First-principles data

Compound & Symmetry & System & Method & Remark & Result \\
\hline
Hf2TiSe4Te2 & C2/m & sheet, 1 layer & MS0 & - & mean density of states in a window of roughly ±0.2 eV centred on E$_{F}$ 0.244 states/eV per atom \\
Ca2LaY & P4mm & - & MS-PBEl & - & mean density of states in a window of roughly ±0.2 eV centred on E$_{F}$ 1.422 states/eV per atom; ⟨v$_{F}$⟩ 1.755 10⁵ m/s \\
PdAu$_{4}$Ag$_{4}$ (001) & #139 & 6.0 Å film & HSE06 hybrid DFT & doubtful: the k-mesh, or the interpolation on it, may be too coarse & mean density of states in a window of roughly ±0.2 eV centred on E$_{F}$ 0.276 states/eV per atom \\
HfTi2Si2 & P4/mbm & (100) surface, 3.4 Å film & r2SCAN meta-GGA & - & mean density of states in a window of roughly ±0.2 eV centred on E$_{F}$ 1.352 states/eV per atom \\
Pd2NiGe4 & R-3m & (10-11) surface, 9.9 Å film & MGGAC & - & mean density of states in a window of roughly ±0.2 eV centred on E$_{F}$ 0.398 states/eV per atom \\
Sc$_{4}$RuCo & #97 & - & DFT (PBEsol) & - & mean density of states in a window of roughly ±0.2 eV centred on E$_{F}$ 1.050 states/eV per atom; polycrystalline shear modulus in the Voigt-Reuss-Hill approximation 24.07 GPa; Hill Young's modulus E$_{H}$ 66.75 GPa; elastic stiffness c11 152.8 GPa; elastic stiffness c12 89.14 GPa; elastic stiffness c13 57.59 GPa \\
MgAu$_{2}$Ga & #194 & - & MGGAC & - & mean density of states in a window of roughly ±0.2 eV centred on E$_{F}$ 0.215 states/eV per atom \\
FeCu$_{2}$Al$_{4}$ & #139 & - & HSE06 hybrid DFT & - & mean density of states in a window of roughly ±0.2 eV centred on E$_{F}$ 0.352 states/eV per atom \\
Y$_{3}$Te$_{2}$S$_{2}$ (001) & #12 & 14.4 Å film & HSEsol & - & mean density of states in a window of roughly ±0.2 eV centred on E$_{F}$ 0.226 states/eV per atom \\
Mg2Ir3Zn6 & - & (100) film, about 9 Å thick (on the ordered crystal's own axes), with In for the outermost Mg & DFT-LDA & - & mean density of states in a window of roughly ±0.2 eV centred on E$_{F}$ 0.477 states/eV per atom \\
Y$_{2}$Au$_{2}$Sn (100) & #136 & 11.7 Å film & DFT (PBEsol) & doubtful & mean density of states in a window of roughly ±0.2 eV centred on E$_{F}$ 0.620 states/eV per atom \\
MoRu$_{6}$ & - & (001)-oriented film, about 12 Å thick ({210} on the underlying cubic axes), with Ni for the outermost Ru & DFT-LDA & - & mean density of states in a window of roughly ±0.2 eV centred on E$_{F}$ 1.088 states/eV per atom \\
TiRu$_{3}$P$_{2}$ (110) & #26 & 9.8 Å film & r2SCAN meta-GGA & - & mean density of states in a window of roughly ±0.2 eV centred on E$_{F}$ 0.533 states/eV per atom \\
TiRhCoSn (110) & #216 & 4.4 Å film & r2SCAN meta-GGA & not the ground state; doubtful & mean density of states in a window of roughly ±0.2 eV centred on E$_{F}$ 0.751 states/eV per atom; spin polarization near the Fermi level -19.29 %; maximum spin magnetic moment on a single atom 1.471 μB \\
TaAlB & Cmcm & (100) surface, 6.6 Å film & DFT (PBEsol) & - & mean density of states in a window of roughly ±0.2 eV centred on E$_{F}$ 0.594 states/eV per atom \\
TaVSi & Pnma & (001) surface, 7.8 Å film & DFT-LDA & - & mean density of states in a window of roughly ±0.2 eV centred on E$_{F}$ 0.714 states/eV per atom \\
Co$_{2}$Ni & #139 & - & AM05 & - & mean density of states in a window of roughly ±0.2 eV centred on E$_{F}$ 1.116 states/eV per atom; ⟨v$_{F}$⟩ 3.033 10⁵ m/s; spin polarization near the Fermi level -71.36 %; maximum spin magnetic moment on a single atom 1.577 μB \\
MoFe4 & I4/mmm & - & r2SCAN meta-GGA & doubtful & mean density of states in a window of roughly ±0.2 eV centred on E$_{F}$ 0.734 states/eV per atom; spin polarization near the Fermi level -0.68 %; maximum spin magnetic moment on a single atom 2.697 μB \\
Ca$_{3}$YZr$_{2}$N$_{6}$ (010) & #12 & 10.0 Å film & MVS & - & mean density of states in a window of roughly ±0.2 eV centred on E$_{F}$ 0.632 states/eV per atom \\
HfGe2 & Cmcm & (100) surface, 7.6 Å film & HSE06 hybrid DFT & - & mean density of states in a window of roughly ±0.2 eV centred on E$_{F}$ 0.526 states/eV per atom \\
Ni$_{5}$SnSe$_{2}$ & #139 & - & HSEsol & - & mean density of states in a window of roughly ±0.2 eV centred on E$_{F}$ 0.426 states/eV per atom \\
Ti8In & I4/mmm & (100) surface, 4.4 Å film & DFT (PBEsol) & - & mean density of states in a window of roughly ±0.2 eV centred on E$_{F}$ 2.041 states/eV per atom \\
Pd$_{2}$Au$_{2}$Al (101) & #139 & 8.6 Å film & HSE06 hybrid DFT & - & mean density of states in a window of roughly ±0.2 eV centred on E$_{F}$ 0.253 states/eV per atom \\
MgScHf & P4/nmm & (100) surface, 11.1 Å film & r2SCAN meta-GGA & - & mean density of states in a window of roughly ±0.2 eV centred on E$_{F}$ 1.004 states/eV per atom \\